Formula	System	Theory	Remark	¹⁷O quadrupole coupling C_Q (eQV_zz/h) [MHz]	Electric field gradient asymmetry parameter
amorphous InGaZnO4	O atom (bonded to 2 In, 1 Ga and 1 Zn; 3.46 Å from the defect) at interstitial H (charge +1; as a hydroxyl; nearest metals Ga at 2.5 Å, Zn at 2.6 Å, Zn at 2.7 Å, In at 2.7 Å and Zn at 3.1 Å)	r2SCAN	such values missed their lab check; a learned potential made the glass	3.72	0.56